[PBEsol] WCo₂Ni [P4/mmm] (remark: doubtful: the average over energy may be far from the value at the Fermi level itself, and can even change the other way): density of states within about 0.2 eV of the Fermi energy = 0.525 states/eV per atom
[r2SCAN+SOC] Pt₂AgB [R3m]: density of states within about 0.2 eV of the Fermi energy = 0.234 states/eV per atom, average vF = 6.868 10⁵ m/s
[PBEsol] ordered Ge₀.₃₇₅Sn₀.₆₂₅ [P-43m]: density of states within about 0.2 eV of the Fermi energy = 0.068 states/eV per atom
[r2SCAN+D3(BJ)+SOC] ordered In₀.₂₅Ga₀.₇₅As₀.₂₅Sb₀.₇₅ [R3m], (0001) biaxial strain, ε = -3%: density of states within about 0.2 eV of the Fermi energy = 0.031 states/eV per atom